Calculated properties

compound	space group	method	result
CuO₇TaW	Cc, #9	r²SCAN+rVV10	magnetic moment per atom 0.00 μB per atom
Y2Sc2ZrP3	P21/m	DFT-r2SCAN	ΔE_f -1.32 eV atom⁻¹
AlFeMo₂Na₂O₁₀	P1, #1	r²SCAN+U	computed minimum vertical gap between the valence and conduction bands 2.78 eV
Er₈Mn₇O₂₄	P-1, #2	r²SCAN+U	shear modulus of elasticity 79 GPa; modulus of elasticity 207 GPa